Simulation summary

compound	symmetry	method	net spin moment [μB/atom]
hexagonal Hf3Zr2BeSb3	#193	r²SCAN+rVV10	0.00